Simulation summary

orthorhombic lanthanum yttrium aluminum oxide (LaYAl2O6) in Imm2, no. 44 / MACE-MPA-0 (machine-learned potential) / aggregate shear-wave velocity V_S 4.320 km s⁻¹ / Debye temperature (elastic) 645.7 K
Ca10N4Se3S in P1 / SevenNet-0 (machine-learned potential) / aggregate shear-wave velocity V_S 2.999 km s⁻¹ / Debye temperature (elastic) 355.3 K
orthorhombic lead cadmium sulfide (Pb4CdS5) in Immm, no. 71 / PBEsol / aggregate shear-wave velocity V_S 1.925 km s⁻¹ / Debye temperature (elastic) 220.6 K
NbMnAs in P-62m / PBEsol (remark: not the ground state) / aggregate shear-wave velocity V_S 3.225 km s⁻¹ / Debye temperature (elastic) 445.1 K